- Mn4YBaP4 (space group P4/mmm), at 4.5 GPa: r²SCAN net magnetic moment 0.78 μB per atom
- ZrScP2 (space group R-3m): N12 volume 17.3 Å³ per atom
- RhSi2 (space group Fm-3m): GGA-PBEsol elastic constant C44 30.35 GPa, Poisson's ratio (Hill average) 0.446, longitudinal speed of sound in a polycrystal 5.814 km/s, transverse speed of sound in a polycrystal 1.810 km/s, elastic Debye temperature 249.4 K
- PtTiSi (space group P63mc): GGA-PBEsol lowest optical phonon at the zone centre (negative if imaginary) 96.19 cm⁻¹
- In3Ga2N5 (space group C2/m): HSE theoretical smallest direct gap 2.191 eV
- AgNa5As2S8 (space group Pm), ε_[010] = +1.5%, uniaxial: HSE theoretical band gap 2.84 eV
- Mg4ZnTe5 (space group R3m): GGA-PBEsol bulk modulus 39 GPa
- Cd4Pb6Se4TeS5 (space group Pm), ε_[100] = -1.5%, uniaxial: SevenNet-0 (machine-learned potential) energy relative to the unstrained cell 0.687 meV/atom, uniaxial stress, positive in tension -0.544 GPa
- FeZnLiO3 (space group C2): rigid-ion Morse (force field) volume 8.6 Å³ per atom
- SnCu2Se2Te (space group Imm2), at the lattice parameters of Cu2SnS2Te: r²SCAN mean distance to the nearest neighbour 2.393 Å, mean distance from the Se site to its 4 nearest neighbours 2.380 Å
- HfY4N5 (space group I4/m): PET-MAD-S 1.6 (machine-learned potential) bulk modulus 166 GPa
- ZrBaN2 (space group R-3m), under biaxial strain of +1.6% in the (10-10) plane: GGA-PBEsol mean Fermi velocity 3.032 10⁵ m/s, energy relative to the unstrained cell 7.677 meV/atom, mean in-plane stress, positive in tension 5.122 GPa
- PbZnCe (space group P63/mmc): GGA-PBEsol density 9.572 g/cm³, mean distance to the nearest neighbour 2.954 Å, lattice constant a 4.814 Å, lattice constant c 7.134 Å, mean distance from the Pb site to its 3 nearest neighbours 2.779 Å
- fcc argon, under biaxial strain of +1.6% in the (111) plane: r2SCAN+D3(BJ) (remark: doubtful) hole mass (harmonic mean over directions) 2.867 m_e
- PdNiCo10Mn8 (space group I4/mmm), at 5 GPa: GGA-PBEsol density of states within about 0.4 eV of the Fermi level 1.131 states/eV per atom, spin polarisation near the Fermi level 26.80 %, largest spin moment on one atom 2.654 μB
- RhTa2Te6 (space group C2/m): rVV10 mean distance from the Rh site to its 6 nearest neighbours 2.692 Å